Simulation summary

ZB ZnO containing gallium dopants on 4.17% of cation sites and compensating cation vacancies at a site fraction of 2.08%, fully relaxed Zn$_{45}$Ga$_{2}$O$_{48}$ supercell, one special quasi-random structure | r2SCAN+rVV10 | cell volume normalised by the number of cation sites: 23.34 Å^3
acid dissociation [TeCl(OH)$_{3}$(H$_{2}$O)$_{2}$] ⇌ [TeOCl(OH)$_{2}$(H$_{2}$O)]⁻ + H$_{2}$O + H⁺ in aqueous solution | ωB97M-V/SMD//B3LYP-D4 with 12 explicit outer waters plus a DLPNO-CCSD(T) correction found without them (remark: the same calculation in ωB97M-V/SMD missed its lab check; the method's mean absolute error on like measurements is 1.9 log units) | acid ionization constant (pK_a) at 25 °C: 4.0
amorphous indium-gallium oxide (1:2 In:Ga), O atom (neighbours Ga at 1.88 Å (which has 4 O), Ga at 1.92 Å (3 O), Ga at 2.01 Å (5 O); 2.69 Å from the defect) at an O vacancy holding one H (charge -1; as H on metal; the missing O was bonded to 2 In and 1 Ga; nearest metals In at 1.9 Å, In at 1.9 Å, Ga at 1.9 Å, In at 3.3 Å and Ga at 3.5 Å) | LAK ΔSCF on r2SCAN geometries (remark: not checked against measurements; a learned potential made the glass; metals trap two of the electrons, and in HSE06 such forms are almost never as stable as charge +1; without the cell's charged background, about 0.2 eV higher per unit of positive charge) | O 1s BE shift vs. mean O BE of the defect-free film: 0.26 eV
O-site co-substituted BaZrO$_{3}$ perovskite (1 N + 1 F, 8-f.u. cell), lowest-energy configuration found, zero stress, Pmm2, pseudocubic axes a ≤ b ≤ c | PBEsol on r2SCAN+rVV10 geometries (remark: not checked against measurements; its symmetry isn't settled) | average BEC of F along a: -1.31 e | average Born effective charge of F along the b axis: -1.32 e | mean cc component of the Born effective charge tensor of F: -2.91 e
amorphous 2:3:1 indium-gallium-zinc oxide, O atom (bonded to 1 In and 2 Ga; 3.40 Å from the defect) at an O vacancy holding one H (charge -1; as H on metal; the missing O was bonded to 1 In, 2 Ga and 1 Zn; nearest metals In at 1.6 Å, Ga at 2.0 Å, Ga at 2.1 Å, Zn at 2.7 Å and Ga at 3.5 Å) | DFT (r2SCAN) (remark: not checked against measurements; a learned potential made the glass; it may ionize in a larger cell; metals trap two of the electrons, and in HSE06 such forms are almost never as stable as charge +1; without the cell's charged background, about 0.2 eV higher per unit of positive charge; with the core hole its sign may differ) | initial-state O 1s core-level shift (CLS) from the mean O binding energy in the defect-free film: -0.32 eV | initial-state O 1s core-level shift (CLS) from the same atom's binding energy in the pristine structure: -0.25 eV
oxidation of SiH$_{2}$F-SiH$_{3}$ (a cluster analogue of silicon) at its Si-Si linkage by H$_{2}$O$_{2}$ plus HF in aqueous media, 3 extra explicit H2O, preassociated etchant at 1 mol/L, concerted oxidation | DLPNO-CCSD(T)/CBS//B3LYP-D4 plus ωB97M-V/SMD solvation (remark: this method missed its lab check) | ΔG of the reactant complex vs. separated reactants (25 °C): 27.6 kJ/mol | Gibbs energy of the transition state relative to the separated reactants (3 Si-O bonds form, Si-Si breaks, O-O breaks and 4 H transfers, 25 °C): 82.1 kJ/mol | relative Gibbs energy of the post-reaction complex (25 °C, separated reactants as zero): -521.2 kJ/mol
zinc-blende Si$_{0.5}$Ge$_{0.5}$, Mn dopant on a Si site (MnSi), an ordered alloy, charge -2, spin 5/2, about Td symmetry, nucleus: Ge with 4 Si at 2.39 to 2.41 Å, 6.06 Å from the atom with the most spin, mean of 12 alike | hybrid DFT (HSE06) | Voronoi atomic spin population ρ: 0.007 electrons | PAW-sphere s spin population of the atom: 0.001 electrons | atomic p spin population ρ$_{p}$ (PAW sphere): 0.004 electrons
CH$_{3}$CH(CH$_{3}$)OH adsorbed on Mo(110) already carrying 2.7 CH$_{2}$CHCH$_{2}$ adsorbates per square nanometre, simulation cell of 1.12 nm² in the surface plane | rev-vdW-DF2 | d$_{min}$(O–Mo), adsorbate O to surface Mo: 2.40 Å | longest C-C bond length in the adsorbate: 1.52 Å | C-O bond length of the adsorbed species: 1.46 Å